Calculated properties

cubic zinc-blende AlN with 41.7% of the cations substituted by Er, zero stress, one Al28Er20N48 special quasirandom structure (SQS) / HSE06 on r2SCAN+rVV10 geometries (remark: not checked against measurements; 4f levels left out) / valence-band maximum relative to that of the wurtzite phase, aligned at the anions 0.02 eV / E_CBM − E_CBM(wurtzite), aligned at the anions -0.28 eV
C2H4* → 2 CH2* on Si-terminated NbSi2(10-12) / harmonic transition-state theory on RPBE//rev-vdW-DF2 / log10(k_f/s⁻¹) at 200 °C 2.2 / log10(k_f/s⁻¹) at 300 °C 4.2 / log10(k_f/s⁻¹) at 400 °C 5.5 / log10 of the site-normalized backward rate constant in s⁻¹ at unit coverages, 300 °C 2.2 / log₁₀ of the surface reaction probability per collision from the gas phase at 300 °C -9.2
isolated neutral Tc–Hg atom pair, lowest state found, referenced to the free atoms / scalar-relativistic r2SCAN (remark: not checked against measurements) / interaction energy at a separation of 0.4 Å 7819.7 eV / interaction energy at a separation of 0.45 Å 5446.7 eV / interaction energy at a separation of 0.5 Å 3888.4 eV / interaction energy at a separation of 0.6 Å 2136.3 eV / interaction energy at a separation of 0.7 Å 1241.1 eV / interaction energy at a separation of 0.8 Å 732.7 eV
amorphous gallium-zinc oxide (1:2 Ga:Zn), O atom (bonded to 1 Ga and 3 Zn; 2.89 Å from the defect) at an O vacancy holding one H (charge +1; as H on metal; the missing O was bonded to 4 Zn; nearest metals Zn at 1.8 Å, Zn at 2.0 Å, Zn at 2.5 Å, Zn at 3.0 Å and Ga at 3.0 Å) / r²SCAN (remark: such values missed their lab check; a learned potential made the glass) / ¹⁷O C_Q 1.93 MHz / EFG asymmetry parameter η 0.34
a free-standing (-111) film of 5 cation layers cut from monoclinic (P21/c) HfO2, at +1.5% biaxial strain, bare / r2SCAN+rVV10 (remark: not checked against measurements) / layer-resolved ECoN averaged over both slab faces, cation layer 1 from the surface 5.8 / layer-resolved ECoN averaged over both slab faces, cation layer 2 from the surface 6.7 / layer-resolved ECoN averaged over both slab faces, cation layer 3 from the surface 6.7
reaction Ru(dmpd)2* → Ru(CH3C(CH)CHC(CH2)CH3)(dmpd)* + H* on Ru(0001) precovered with 3.8 NH per nm², 1.59 nm² cell, dmpd: 2,4-dimethylpentadienyl / r2SCAN+rVV10//rev-vdW-DF2 (remark: the same calculation in rev-vdW-DF2 missed its lab check on clean surfaces' barriers; the barrier may be too low, as DFT didn't follow the whole path; any barrier to entering the layer is left out) / apparent activation energy relative to the gas-phase reactant -0.60 eV
B2H6 adsorption on clean Ia-3 In2O3(111), adsorbed without dissociation, 0.56/nm² / RPBE-D3//r2SCAN+rVV10 (remark: not checked against measurements; at best metastable, as a reacted form is lower in r2SCAN+rVV10) / E_slab+ads − E_slab − E_ads,free -0.39 eV
the aqueous cleavage of the Si-N bond of Si(NH2)2-NH in the ring Si(NH2)2NH(SiH2NH)2 (a cluster model of silicon nitride) by water (helped by H3PO4), 3 further explicit waters, etchant at 1 mol/L, associative path / r2SCAN-D4/SMD//B3LYP-D4 (remark: this method missed its lab check; the change with temperature is unreliable; another path, with a much lower barrier, may be taken instead; ωB97M-V's Si-N barriers are far below those from measured etch rates) / log10 k (Eyring, per bond, k in s⁻¹, 80 °C, 1 M etchant) 6.0 / log10 k (Eyring, per bond, k in s⁻¹, 160 °C, 1 M etchant) 6.6
gas-phase reaction Co(acac)3 + NH3 → Co(NH2)(acac)2 + Hacac, acac: acetylacetonato / ωB97M-V//PBE0-D3(BJ) (remark: not checked against measurements; the saddle lies below the separated products; the products need a change of spin; a lower saddle may have been missed; the barrier from the reactants' complex may be much higher) / ΔH‡ (298 K), one step, relative to separated reactants 112.5 kJ/mol / one-step Gibbs activation energy at 298 K and 1 bar with respect to the free reactants 154 kJ/mol / one-step Gibbs activation energy at 500 K and 1 bar with respect to the free reactants 182 kJ/mol / one-step Gibbs activation energy at 700 K and 1 bar with respect to the free reactants 210 kJ/mol
S vacancy near the interface of amorphous SiO2 on monolayer MoS2, depth 1.5 Å in the MoS2 monolayer from interface 2, 3 Mo neighbours / HSE06+D3(BJ) (remark: one site in one model) / total spin moment in charge state -2 2 μ_B / closest Mo–Mo distance across the vacancy at charge -2 3.15 Å / largest Hirshfeld-projected spin on any one atom, an Mo atom, charge state -2 0.68 μ_B
Co-Al compound CoAl (Pm-3m) / PBEsol (remark: not checked against measurements) / bulk Sharvin conductance per unit area in the [001] direction at 300 K 0.486 ×10¹⁵ S/m²
wurtzite AlN(0001) thin film sandwiched between NiSi2(110) electrodes under short-circuit conditions, 8 cation planes thick, fluorite-type NiSi2 strained to fit the film, abrupt single-domain model, planes counted from the interface that the polarization points away from / r2SCAN+rVV10 (remark: not checked against measurements; an electrode reconstructed) / electronic density of states D(E_F) in cation layer 7 0.0030 per eV per cation / electronic density of states D(E_F) in cation layer 8 0.020 per eV per cation
loss of one H atom from adsorbed CH3NH to the Cu(111) surface, leaving CH2NH* and H* / r2SCAN+rVV10//rev-vdW-DF2 (remark: the same calculation in rev-vdW-DF2 missed its lab check) / activation energy from the adsorbed reactant 1.11 eV
gas-phase reaction CH3CH2CH2CH3 → CH3CHCHCH3 + H2 / optB88-vdW//PBE0-D3(BJ) (remark: not checked against measurements) / Δ_rH(298 K) 101.3 kJ/mol
gas-phase dissociation SiF4(NHMe2) → SiF3(NHMe2) + F / B2GP-PLYP-D3(BJ)//ωB97X-D3(BJ) (remark: not checked against measurements) / bond dissociation energy (BDE) at 0 K 6.77 eV
Ag-for-Pd substitution in suspended single-layer penta-PdSe2 / dielectric-dependent range-separated hybrid r2SCAN / stable charge state at midgap Fermi level 0.00 e / largest stable q (signed) 1 e / minimum stable defect charge q_min -1 e
isolated neutral Ti–Nb atom pair, head-on approach along the lowest potential curve found, at the stated c.m. energy / scalar-relativistic PBE0 (remark: not checked against measurements) / r_min(E = 1 eV) 1.607 Å / r_min(E = 3 eV) 1.545 Å / r_min(E = 10 eV) 1.416 Å / r_min(E = 30 eV) 1.244 Å / r_min(E = 100 eV) 1.016 Å / r_min(E = 300 eV) 0.802 Å
gaseous OsOCl3, name: trichlorooxoosmium / ωB97X-D3(BJ) / R_Os–O 1.654 Å / shortest central atom–ligand distance d(Os–Cl) 2.220 Å / maximum centre-to-ligand Os–Cl distance 2.235 Å / smallest angle between two Os–Cl bonds at the same Os atom 95 degrees / θ_max(Cl–Os–Cl) 113 degrees / smallest angle subtended at osmium by its chlorine and oxygen neighbours 111 degrees
a shorted capacitor of wurtzite Al0.67Sc0.33N (0001) between Al(111) electrodes, 10 cation planes thick, ordered alloy with zigzag chains of the rarer cation, fcc Al strained to fit the film, abrupt single-domain model / r2SCAN+rVV10 (remark: not checked against measurements; an electrode reconstructed) / electric field in the film perpendicular to the interfaces (positive in the polarisation direction) 0.7 MV/cm
a-SiO2 (4.1 OH/nm²), etch step (*O)Si(OH)3 + H2O(g) → *OH + Si(OH)4(g) (H2O breaking the last Si-O back bond, with a neighbouring group of the surface as the proton's relay; once the site has reacted with 2 H2O), scission of the 1.63 Å bond at the Si with starting Si-O bonds of 1.61, 1.61, 1.63 and 1.65 Å, in-plane cell area 1.45 nm² / transition-state theory on rev-vdW-DF2//r2SCAN+rVV10 (remark: r2SCAN+rVV10 missed its lab check on barriers; one patch of a glass that a learned potential made; one site of one small amorphous model; the products lie above the transition state; the surface is metastable, as it has a lower form) / log10 of the forward rate per vacant site (s⁻¹) from the gas at a reactant partial pressure of 1 Torr and 25 °C -10.1 / log10 of the forward rate per vacant site (s⁻¹) from the gas at a reactant partial pressure of 1 Torr and 250 °C -5.6 / log10 of the forward rate per vacant site (s⁻¹) from the gas at a reactant partial pressure of 1 Torr and 600 °C -3.2 / common logarithm of the rate coefficient in s⁻¹ for crossing the barrier from the adsorbed state at 25 °C -9.9 / common logarithm of the rate coefficient in s⁻¹ for crossing the barrier from the adsorbed state at 250 °C -1.1 / common logarithm of the rate coefficient in s⁻¹ for crossing the barrier from the adsorbed state at 600 °C 3.5
[Sb(H2PO4)(OH)2(H2O)2](aq), roughly square pyramidal, singlet, ligand bound by 1 phosphoryl O, protonated at phosphoryl O ×2; ligand, in any protonation state: phosphate / B3LYP-D4/C-PCM with no outer waters / distance from the most positive H to its bonded O atom 0.972 Å / zero-point energy 294.6 kJ/mol / antimony coordination number (CN) 5
Ni-Hf-Ga compound Ni2HfGa (Fm-3m) / RPBE + Boltzmann transport with electron-phonon scattering (remark: the same calculation in r2SCAN missed its lab check) / phonon-limited electrical resistivity at 295 K 60.4 μΩ·cm / λ_mfp at 295 K, from ρλ/ρ_e-ph 1.70 nm
wurtzite GaN (P63mc), Si on N's site, in its lowest form at each charge / HSE06 (remark: not checked against measurements) / minimum principal component of the elastic dipole tensor, charge state -1, Fermi level at the valence band maximum (positive for expansion) 21.9 eV / intermediate principal value of the elastic dipole tensor (positive = expansive) for charge state -1, Fermi level at the VBM 21.9 eV / maximum eigenvalue of the elastic dipole tensor P_ij for q = -1 and E_F = E_VBM (positive = expansive) 25.7 eV
Mg at the coincidence interface of Cu(111) with Al-terminated α-Al2O3(0001), most stable site, one solute atom per 0.72 nm², matched at 13:4 surface cells, rotated by 13.9°, Al2O3 strained by -4.2% and -4.2% / r²SCAN (remark: an idealized interface, with no sites tried inside the Al2O3) / shortest Mg-O distance from the solute 1.95 Å / shortest Mg-Cu distance from the solute 2.37 Å / shortest Mg-Al distance from the solute 2.67 Å / atoms-in-molecules (AIM) charge of the Mg solute atom 1.67 e / volume of the Voronoi polyhedron around the Mg solute 12.1 Å3